r2SCAN predicts that ordered Mg0.9375Zn0.0625S [Cmm2] has a magnetic moment of 0.00 Bohr magnetons per atom.
r2SCAN gives Ti3WN5 [Cmmm] a magnetic moment of 0.00 Bohr magnetons per atom.
r2SCAN+rVV10 gives sillenite-type Bi12AlO20 a magnetic moment of 0.00 Bohr magnetons per atom.
r2SCAN+rVV10 predicts that Ga(NH3)(NH2)F2 [Pc] has a magnetic moment of 0.00 Bohr magnetons per atom.
r2SCAN predicts that Ti2CoAl3 [P4/mmm] has a magnetic moment of 0.00 Bohr magnetons per atom.
PBEsol gives Ta2CdC [R-3m] a magnetic moment of 0.00 Bohr magnetons per atom.
r2SCAN predicts that Mg2Si (magnesium silicide) [Pnma] has a magnetic moment of 0.00 Bohr magnetons per atom.
r2SCAN+rVV10 predicts that NaW3Si6 [P4/mmm] has a magnetic moment of 0.00 Bohr magnetons per atom.
r2SCAN predicts that Ti7V2PbSnC8 [P3m1] has a magnetic moment of 0.00 Bohr magnetons per atom.
r2SCAN predicts that CaAg9Au17 [Imm2] has a magnetic moment of 0.00 Bohr magnetons per atom.
r2SCAN+rVV10 predicts that half-Heusler TiPtSn [F-43m] has a magnetic moment of 0.00 Bohr magnetons per atom.
r2SCAN predicts that CaCu2SiS4 [I-42m] has a magnetic moment of 0.00 Bohr magnetons per atom.
HSE06+D3 predicts that CsZnSi3As5 [P2221] has a magnetic moment of 0.00 Bohr magnetons per atom.
r2SCAN predicts that LaTiSbO6 [P2/c] has a magnetic moment of 0.00 Bohr magnetons per atom.
r2SCAN gives GdSc15O24 [P1] (remark: the magnetic order is undecided) a magnetic moment of 0.17 Bohr magnetons per atom.
r2SCAN predicts that Li3Ca8Co5Si8O32 [P-1] (remark: the magnetic order is undecided) has a magnetic moment of 0.07 Bohr magnetons per atom.
r2SCAN gives Zr3Ni [Pnma] a magnetic moment of 0.00 Bohr magnetons per atom.
r2SCAN predicts that BiInTeO6 [P-31c] has a magnetic moment of 0.00 Bohr magnetons per atom.
r2SCAN+U predicts that Sr3NiNb2O9 [P-3c1] has a magnetic moment of 0.00 Bohr magnetons per atom.
r2SCAN predicts that AcFe9Si4 [P6_3/mmc] (remark: the magnetic order is undecided) has a magnetic moment of 1.37 Bohr magnetons per atom.
r2SCAN gives Li3TaO4 (lithium orthotantalate) [P2/c] a magnetic moment of 0.00 Bohr magnetons per atom.
r2SCAN predicts that Ge2O3 [R-3] has a magnetic moment of 0.00 Bohr magnetons per atom.
r2SCAN predicts that Y2C3 [I-43d] has a magnetic moment of 0.00 Bohr magnetons per atom.
r2SCAN gives Lu2Mg3O6 [C2/m] a magnetic moment of 0.00 Bohr magnetons per atom.